DFT results

## intermetallic NbPd2 in No. 71, (100)-oriented single crystal, current direction [010], completely diffuse boundary scattering at the surfaces
r2SCAN + a Boltzmann size-effect model results
remark: not checked against measurements; its bulk resistivity comes from a calculation that missed its lab check
resistivity of a 5 nm wide square wire at 295 K: 27.6 μΩ·cm
resistivity of a 10 nm wide square wire at 295 K: 19.0 μΩ·cm
resistivity of a 20 nm wide square wire at 295 K: 14.7 μΩ·cm

## the first intermediate in the aqueous cleavage of the B-O bond of B(OH)2-OSi(OH)3 (a cluster model of borosilicate glass) by HF with H3O⁺, 3 further explicit waters, etchant at 1 mol/L, its parts already together, associative path; at this point: adduct
B3LYP-D4/C-PCM results
r(B–O_leaving): 1.468 Å
internuclear separation R(B–F) of the new bond: 1.436 Å
angle θ between the newly formed bond and the bond to the leaving group (LG): 109 °

## a 5-layer stack of WSe2 in AbA CaC AbA BaB AbA stacking, sites lettered from the bottom, anions in capitals
optB86b-vdW results
remark: not checked against measurements
vacuum-aligned VBM (upper-side vacuum): -5.064 eV
E_CBM − E_vac (top side): -3.995 eV

## free pair of neutral magnesium and manganese atoms, pair energy minus the sum of the isolated-atom energies, lowest state found
scalar-relativistic r2SCAN results
remark: not checked against measurements
potential energy of interaction with the atoms 0.45 Å apart: 842.7 eV
potential energy of interaction with the atoms 0.5 Å apart: 617.1 eV
potential energy of interaction with the atoms 0.6 Å apart: 358.0 eV
potential energy of interaction with the atoms 0.7 Å apart: 225.6 eV
potential energy of interaction with the atoms 0.8 Å apart: 147.4 eV
potential energy of interaction with the atoms 0.9 Å apart: 95.60 eV